Simulation summary

Task: estimate the r²SCAN result for a Ni dopant on an Al site in ScAl7N8 (space group Cm) (alloy with ordered site occupancy, 2a crystallographic site with 4 adjacent nitrogen atoms, 1.91 Å away on average).
Answer: Bader charge of the Ni atom in charge state 0 1.18 e, Bader charge of the Ni atom in charge state -1 1.01 e, Bader charge of the Ni atom in charge state -2 0.57 e and Bader charge of the Ni atom in charge state -3 -0.01 e

Q: What does r2SCAN+rVV10 give for a top Ni atom (originally bonded to 5 Cl) carrying 1 THF on NiCl2(10-14) (1.44 nm² cell)?
A: The Ni Bader charge is 1.17 e, the total net charge on the ligands (Bader) is 0.07 e, the outward displacement of the Ni atom is 0.22 Å, the shortest Ni–surface bond length is 2.35 Å and the number of remaining Ni–surface bonds is 5.

Task: estimate the HSE06 result for nickel atom replacing sulfur in a free-standing 2H-MoS2 monolayer (remark: such sites, shapes and spins missed their lab check).
Answer: Bader charge on Ni (q = -1) 0.14 e

Task: estimate the r²SCAN result for an interstitial Ni atom in sphalerite ZnSe.
Answer: Bader charge of the Ni atom in charge state +2 0.65 e, Bader charge of the Ni atom in charge state +1 0.34 e and Bader charge of the Ni atom in charge state 0 0.06 e

Q: What does r²SCAN give for an interstitial Ni atom in A-La2O3?
A: The Bader charge of the Ni atom in charge state +4 is 1.36 e, the Bader charge of the Ni atom in charge state +3 is 1.16 e, the Bader charge of the Ni atom in charge state +2 is 1.08 e, the Bader charge of the Ni atom in charge state +1 is 0.65 e, the Bader charge of the Ni atom in charge state 0 is 0.14 e and the Bader charge of the Ni atom in charge state -2 is -0.46 e.

Task: estimate the r2SCAN+rVV10 result for an interstitial Ni atom in trigonal Te.
Answer: Bader charge of the Ni atom in charge state +1 0.15 e and Bader charge of the Ni atom in charge state 0 0.06 e

Q: What does r2SCAN+rVV10 give for a Ni dopant on a B site in h-BN (remark: this charge state isn't settled)?
A: The Bader charge of the Ni atom in charge state +1 is 1.17 e and the Bader charge of the Ni atom in charge state 0 is 1.18 e.

Q: What does r²SCAN give for a Ni dopant on a Sr site in cubic perovskite SrTiO3 (remark: this charge state isn't settled)?
A: The Bader charge of the Ni atom in charge state 0 is 1.01 e.

Task: estimate the r²SCAN result for a Ni dopant on a Ga site in wurtzite GaN (remark: this charge state isn't settled).
Answer: Bader charge of the Ni atom in charge state +1 1.21 e

Task: estimate the r²SCAN result for a Ni dopant on an Y site in YAl3N4 (space group Cm) (chemically ordered alloy).
Answer: Bader charge of the Ni atom in charge state +4 0.81 e, Bader charge of the Ni atom in charge state +3 0.79 e, Bader charge of the Ni atom in charge state +2 1.13 e, Bader charge of the Ni atom in charge state +1 1.12 e, Bader charge of the Ni atom in charge state 0 1.13 e and Bader charge of the Ni atom in charge state -1 0.97 e

Q: What does r²SCAN give for substitutional Ni in diamond cubic Si (remark: may be far off, from a poor partition)?
A: The Bader charge of the Ni atom in charge state 0 is -0.63 e and the Bader charge of the Ni atom in charge state -1 is -0.67 e.